First-principles data

orthorhombic TaCuS3 (#62), under biaxial strain of +1.5% in the (001) plane | r2SCAN | longest S–X distance (X = first-shell neighbor) 2.747 Å | relative change in the (001) interplanar spacing -1.208 %
monoclinic PtSnS4 (#12), under biaxial strain of +2% in the (100) plane | PBE+D3(BJ) | longest S–X distance (X = first-shell neighbor) 2.604 Å | relative change in the (100) interplanar spacing -2.978 %
orthorhombic Fe4Ba2S3Se3 (#38) | PBEsol (remark: doubtful) | longest S–X distance (X = first-shell neighbor) 2.151 Å
CuC5N3H4S (P21), at 4 GPa | r²SCAN+D3(BJ) | longest S–X distance (X = first-shell neighbor) 1.625 Å | change in cell volume -12.68 %
Cd3Zn3STe5 (Cm), -1% biaxial strain in the (001) plane | PBEsol | longest S–X distance (X = first-shell neighbor) 2.543 Å | relative change in the (001) interplanar spacing 0.697 %